DFT results

Mo incorporated on the Ta sublattice in Ta₂O₅ (Cmmm, orthorhombic) (Mo doping level: 12.5%) was studied in r²SCAN, where its net spin magnetisation per cell equals 1 μ_B.
C incorporated on the N sublattice in Mn₃GaN (R3̄m, rhombohedral) (on 1 of 7 sublattice sites) was studied in PBEsol, where its net spin magnetisation per cell equals 20.8 μ_B and its largest local spin magnetic moment μ_spin equals 0.967 μ_B.